MnFeSbO6 [P21/c]
functional: r2SCAN+U
calculated bandgap energy: 1.6 eV

1T-NbS2 [P-3m1], double counting: fixed, bands: r2scan, kelvin: 600
functional: r2SCAN+DMFT at 600 K with a fixed double counting
percentage of magnetic-ion-derived states at the poorer edge of the DMFT gap Eg, reported as 0 if Eg is zero or set by a wide band: 0.00 %

bismuth zinc rhodium oxide (BiZn2RhO5) [P2_1/m]
functional: r2SCAN+rVV10
net magnetic moment μ: 0.0 Bohr magnetons per atom

YZn2MoO6 [Pca21]
functional: DFT (r2SCAN)
density ρ: 5.55 g/cm^3
energy relative to competing phases: 67 meV/atom
E_coh per atom: 5.33 eV/atom